First-principles data

At the rVV10 level, monoclinic palladium diselenide [P2_1/c, no. 14] (+1% biaxial strain in the (001) plane) shows a longest distance from Pd to its first shell of neighbours of 2.533 Å and a strain normal to the (001) plane of -0.992 %.